compound  symmetry  case  functional  remark  result
EuGaGeRh  Pnma, No. 62  -  DFT-r2SCAN  the magnetic order is undecided  magnetic moment 0.00 μB per atom
RuO2  Pnma  (102) surface  r2SCAN+rVV10  -  surface energy 1.28 J/m²